First-principles data

With PBEsol, we obtain for rock-salt magnesium monosulfide (at p = 10 GPa) a hole mass (harmonic mean over directions) of 0.485 m_e, a shear modulus (Hill average) of 71.82 GPa, a Young's modulus (Hill average) of 179.1 GPa, an elastic constant C11 of 243.0 GPa and an elastic constant C12 of 55.45 GPa.